First-principles data

Ti2CoAl3 (space group P4mm), (110) slab, 8.2 Å thick film by PBEsol => work function 4.21 eV